Calculated properties

Q: What does BLYP give for K2LaRuO6 (potassium lanthanum ruthenium oxide) in Fm-3m, cubic?
A: The density of states within about 0.4 eV of the Fermi level is 0.490 states/eV per atom.

Task: estimate the r²SCAN result for a Ni-on-Pt substitution in Nb-Mn-Pt compound Nb2Mn3Pt in P6_3/mmc, hexagonal (1 in 6).
Answer: substitution energy 0.79 eV

Q: What does r²SCAN give for Cu2ZnGeTe4 in I-4, tetragonal?
A: The lattice constant a is 6.030 Å and the lattice constant c is 11.97 Å.

Task: estimate the MS-PBEl result for a neutral Ni-site vacancy (site 1 of 2) in Pt-Ni-Ga compound PtNi2Ga in I-4m2, tetragonal (32-atom cell, from the pure elements) (remark: doubtful: it includes the strain energy of another functional's geometry).
Answer: formation energy 1.04 eV

Task: estimate the optB86b-vdW result for a Sb-on-Ge substitution (next to 4 Sn) in SnGe2 (tin germanide) in I-4m2, tetragonal (1 in 20) (remark: doubtful: it includes the strain energy of another functional's geometry).
Answer: substitution energy 0.33 eV

Q: What does GGA-PBEsol give for a SnGe2Si2(001) slab in C2/m, monoclinic (11.0 Å film, hydrogen-capped)?
A: The ionization energy is 4.50 eV.

Task: estimate the r2SCAN+D4 result for a neutral Se-site vacancy (site 1 of 4) in Cd3HgSe4 (cadmium mercury selenide) in Pm, monoclinic (32-atom cell, from the pure elements) (remark: doubtful: it includes the strain energy of another functional's geometry).
Answer: formation energy 2.20 eV

Q: What does PET-OMAD-S+D3(BJ) (machine-learned potential) give for a neutral In vacancy (site 4 of 4) in In8As7Sb in R3 (32-atom cell, from the pure elements)?
A: The formation energy is 1.73 eV.

Q: What does r2SCAN+D3(BJ) give for a Cl-on-S substitution (site 4 of 4) in PbZnS2 (lead zinc sulfide) in P3m1, trigonal (1 in 16)?
A: The lattice constant a is 3.865 Å, the lattice constant c is 15.37 Å, the mean distance from the doped site to its 3 nearest neighbours is 2.855 Å and the change in volume per atom is 1.151 %.

Q: What does LDA give for WMo2CrN4 (tungsten molybdenum chromium nitride) in P-6m2, hexagonal (remark: doubtful: it includes the strain energy of another functional's geometry)?
A: The formation energy is -1.02 eV per atom.

Q: What does r²SCAN give for a Co-on-S substitution (site 3 of 8) in AsS2 in P2_1, monoclinic (1 in 16)?
A: The net spin moment of the cell is 1 μB and the largest spin moment on one atom is 1.306 μB.

Q: What does GGA-PBEsol give for a neutral C interstitial in IrRh5S8 in I-4m2 (28-atom cell, from the pure elements) (remark: doubtful)?
A: The formation energy is 2.70 eV.

Task: estimate the HSE result for the (001) surface plane of Sc-Fe-Zn compound Sc6FeZn5 in Immm, orthorhombic (20.6 Å film).
Answer: density of states within about 0.2 eV of the Fermi level 0.501 states/eV per atom

Q: What does PET-MAD-S 1.6 (machine-learned potential) give for Y4PoTe3 in Pm-3m?
A: The formation energy is -1.41 eV per atom.

Task: estimate the HSE result for Mg2YGa4 in C2/c.
Answer: theoretical band gap 0.00 eV

Task: estimate the PET-OMat-S (machine-learned potential) result for SrCaIrAuIn4 in P1.
Answer: volume 24.6 Å³ per atom

Task: estimate the r2SCAN+SOC result for the Y-Nb-Ir compound Y2NbIr3 in P6_3/mmc, hexagonal.
Answer: density of states within about 0.4 eV of the Fermi level 0.639 states/eV per atom

Task: estimate the SevenNet-l3i5 (machine-learned potential) result for In3AsSSe2 in Pmn21.
Answer: bulk modulus 25 GPa

Task: estimate the r2SCAN+SOC result for Ta substituting for Nb (next to 3 Hf, 3 Mo and 6 Nb) in Hf3Nb2Mo3C4 in P3m1 (16.7% Ta).
Answer: density of states within about 0.4 eV of the Fermi level 0.674 states/eV per atom

Q: What does GGA-PBEsol give for the (10-10) surface plane of Y-Mn-Sn compound Y6MnSn2 in P-62m, hexagonal (7.0 Å film)?
A: The density of states within about 0.2 eV of the Fermi level is 0.871 states/eV per atom, the spin polarisation near the Fermi level is -10.21 % and the largest spin moment on one atom is 2.445 μB.

Task: estimate the GGA-PBEsol result for In5GeSe3S in Cm, monoclinic.
Answer: density of states within about 0.4 eV of the Fermi level 0.270 states/eV per atom

Task: estimate the GGA-PBEsol result for Ge2Si7C in R3m, rhombohedral (remark: without LO-TO splitting).
Answer: highest zone-center phonon 733 cm⁻¹

Task: estimate the PET-OMat-S (machine-learned potential) result for the (110) surface plane of Zr-Ir-Ni-Al compound ZrIrNiAl in F-43m, cubic (4.4 Å film).
Answer: surface energy 1.43 J/m²

Task: estimate the GGA-PBEsol result for a neutral Cu-site vacancy in CuCrO2 (copper chromium oxide) in Cmcm, orthorhombic (32-atom cell) (remark: doubtful).
Answer: net spin moment of the cell 0.000 μB and largest spin moment on one atom 2.380 μB